the reaction MoO2Cl2(g) + 3/2 HCHO(g) → Mo(s) + 3/2 CO2(g) + 2 HCl(g) + 1/2 H2O(g)
functional: optB88-vdW//rev-vdW-DF2
remark: this method missed its lab check, putting depositions too far uphill
electronic energy of reaction: 0.25 eV
free energy of reaction, ΔG_r, at 200 °C and a partial pressure of 1 bar for each gas: -0.56 eV
free energy of reaction, ΔG_r, at 300 °C and a partial pressure of 1 bar for each gas: -0.72 eV
free energy of reaction, ΔG_r, at 400 °C and a partial pressure of 1 bar for each gas: -0.88 eV